Computed values

RPBE-D3(0) on r2SCAN+rVV10 geometries run on one CO2 molecule on free-standing monolayer h-BN with a triangular nine-atom hole (six B and three N) whose 9 rim atoms each carry one H (remark: r2SCAN+rVV10 missed its lab check on the few such cases measured; partly strain, at r2SCAN+rVV10's lattice constant) finished: barrier to pass through the sheet from its physisorption well = 0.148 eV
RPBE-D3(0) on r2SCAN+rVV10 geometries run on free-standing graphene sheet with a six-atom vacancy (one ring), O substituted at its 6 edge sites and one HF molecule on top (remark: r2SCAN+rVV10 missed its lab check on the few such cases measured; partly strain, at r2SCAN+rVV10's lattice constant) finished: barrier to pass through the sheet from its physisorption well = 0.234 eV